Crystal; Space group; System; Theory; Remark; Result
TaSn2; P6222; (11-20) surface, 11.6 Å film; r²SCAN; -; WF 4.22 eV
BaZnIn₃; I4mm, tetragonal; neutral vacant barium site, supercell size: 25 atoms; r²SCAN; -; "mean radial displacement of the defect's first coordination shell (positive outward) -0.034 Å; largest displacement of a host atom 0.091 Å"
TaWMo2; P4/mmm; -; PBEsol; without LO-TO splitting; maximum zone-center phonon frequency (no LO-TO splitting) 263 1/cm
Ga₆Sn; P4/nbm, tetragonal; (101) face, 9.4 Å thick film; r²SCAN; -; WF 4.29 eV
BaLa₂Te₄; Cmcm, orthorhombic; bismuth substitutional on tellurium (next to 2 Ba and 2 La), on 1 of 16 sublattice sites; r²SCAN; -; "computed largest eigenvalue gap in the neighborhood of the Fermi level 0.481 eV; computed E_gap (HOMO-LUMO) 0.481 eV"
ThCd2; P6/mmm; (11-20) surface, 7.5 Å film; PET-OMat-S (machine-learned potential); -; E_surf 0.86 J/m^2
Ta₃MoN₂; P3m1, trigonal; carbon substitutional on nitrogen (next to 6 Ta), on 1 of 8 sublattice sites; r2SCAN+SOC; -; D(E) averaged from about 0.4 eV below to about 0.4 eV above E_F 0.485 states/eV per atom
La₃MnInS₇; P6₃, hexagonal; -; r²SCAN; not the ground state; net magnetization 0.42 μ_B/atom
BaIr₂B₂; I4/mmm, tetragonal; (101) face, 7.4 Å thick film; r²SCAN; -; E_surf 1.44 J/m^2
Ti₂Mo; I4/mmm, tetragonal; (001) face, 18.9 Å thick film; HSE06; doubtful: it includes the strain energy of another functional's geometry; E_surf 1.49 J/m^2
Sc₆PtSn₂; P31m, trigonal; neutral vacant scandium site (14-fold site), supercell size: 27 atoms, reference: pure elements; r²SCAN; -; formation energy 2.20 eV
Cd₃Ga₂HfO₈; Cm, monoclinic; neutral hafnium on the cadmium site (site 3 of 3), supercell size: 28 atoms; HSE12; -; "computed largest eigenvalue gap in the neighborhood of the Fermi level 2.174 eV; computed E_gap (HOMO-LUMO) 1.215 eV"